DFT results

At the DFT-r2SCAN level, a nearest-neighbor As_Si–F_C pair in 4H-silicon carbide (4H polytype, charge 0, C1 symmetry, atom: the defect's F, with 2 Si as neighbours) shows a bond angle Si-F-Si of 162 degrees.